Simulation summary

Compound  Space group  Method  Calculated Eg [eV]
SnCd₆Se₅Te₂  No. 160  HSE  1.01